With TM, we obtain for the (001) surface of Au3 K1 Sn3 (space group Pmmn, No. 59) (9.3 Å film) a work function of 4.27 eV.

With r2SCAN+SOC, we obtain for the (101̄0) surface of Ca1 Pt1 Sn1 (space group P6̄2m, No. 189) (6.4 Å film) a work function of 2.76 eV.

Calculations on the (001) surface of UMoC2 (space group Pnma) (16.5 Å film) with HISS yield a work function of 5.23 eV.

Calculations on Ta on the Nb site (TaNb) in a sheet of Nb1 S8 Sn3 (1 in 4) with HSE06 hybrid DFT yield a work function of 5.77 eV.